First-principles data

HSE06 predicts that orthorhombic CsF₅RbSb [Amm2, orthorhombic] (under biaxial strain of -0.8% in the (100) plane) has a calculated smallest valence-to-conduction band gap at the same k-point of 6.200 eV.
PET-OMat-S (machine-learned potential) predicts that trigonal AgAlNiZr [P3̄m1, trigonal] has a compression modulus of 122 GPa.